With MACE-MPA-0 (machine-learned potential), we obtain for MgZn3O4 [P3m1] a minimum optical phonon frequency ω_min at the Γ point (imaginary modes negative) of 73.13 1/cm.

Calculations on tetragonal BaTiO3 (pressurized to 5 GPa) with DFT (PBE) yield a minimum optical phonon frequency ω_min at the Γ point (imaginary modes negative) of -121.4 1/cm.

Calculations on Cs2Pt3S2Se2 [Fmm2] (-3% [100] uniaxial strain) with DFT (PBEsol) yield a minimum optical phonon frequency ω_min at the Γ point (imaginary modes negative) of 42.22 1/cm.

Calculations on BN [F-43m] (+1.5% uniaxial strain along [111]) with PBE+D4 yield a minimum optical phonon frequency ω_min at the Γ point (imaginary modes negative) of 1001 1/cm.